DFT results

HfPtPd2 in P4/mmm, neutral Hf vacancy, 32-atom cell; HSE06 hybrid DFT; average DOS within approximately ±0.4 eV of the Fermi level 0.334 states/eV per atom
Zn3Al2Se6 in R3, In substituting for Zn, 16.7% In; HSE06 hybrid DFT; calculated largest spacing between adjacent energy levels near the Fermi level 1.629 eV; calculated electronic gap between occupied and empty levels 0.187 eV; total spin magnetic moment of the cell 1 Bohr magnetons; highest spin moment of any atom 0.238 Bohr magnetons
BeHfSi in No. 194, (11-20) surface plane, 7.4 Å film; DFT-LDA; electron work function 4.84 eV
RuNiSi in No. 62, (001) surface plane, 10.4 Å film; PBEsol+DMFT; largest lasting magnetic moment of any d shell in the paramagnetic regime 0.314 Bohr magnetons; largest instantaneous d-shell moment m_inst 1.497 Bohr magnetons; quasiparticle mass renormalization 1.446
MnFe4Co2Ni in No. 139, Va_{Mn} (q = 0), 32-atom cell, from the pure elements; r2SCAN meta-GGA; defect formation energy 1.12 eV
CrZn4, (110) thin film, about 13 Å thick ({210} on the underlying cubic axes); r2SCAN meta-GGA; magnetization M 0.73 μB/atom
RaB2SnO6 in No. 148, N_{O}, 1 in 18; rMS-RPBEl (remark: doubtful: it includes the strain energy of another functional's geometry); substitution energy 4.53 eV
hexagonal WO3 in No. 191, Pt_{W}, 11.1% Pt; TASK; total spin magnetic moment of the cell 1.994 Bohr magnetons; highest spin moment of any atom 0.560 Bohr magnetons
TiVRh2 in No. 123; r2SCAN meta-GGA; average DOS within approximately ±0.4 eV of the Fermi level 1.223 states/eV per atom; energy of mixing ΔE_mix (reference states: TiRh and VRh, both in space group P4/mmm) 49.23 meV per atom
RbMnCl2Br in I4/mcm; LDA+U; highest spin moment of any atom 4.512 Bohr magnetons
HfGe2BiO8 in I-4m2, (100) surface, 6.8 Å film; r2SCAN meta-GGA; γ_surf 0.80 J/m2
Hf3ZrTi2Ni2 in No. 107; PET-OMat-S (machine-learned potential); transverse wave speed cT in a polycrystalline solid 2.021 km/s; Debye temperature from elastic constants 258.8 K
Ta2NbGa2 in No. 127, W_{Ta}, 1 in 12; DFT (PBEsol); average DOS within approximately ±0.4 eV of the Fermi level 0.360 states/eV per atom
ZrPd2Zn2 in P4/mbm, (100) surface, 11.0 Å film; HSE06 hybrid DFT; average DOS within approximately ±0.2 eV of the Fermi level 0.552 states/eV per atom
Hf2ZrTaS8 in No. 10, Bi_{Hf} (site 1 of 2), 1 in 4; DFT-LDA (remark: doubtful: it includes the strain energy of another functional's geometry); substitution energy 5.13 eV
Ta2NbN3 in No. 194, Va_{N} (q = 0) (next to 3 Nb and 3 Ta), 48-atom cell; r2SCAN meta-GGA; average outward displacement of the defect's nearest neighbors 0.051 Å; largest displacement of a host atom 0.062 Å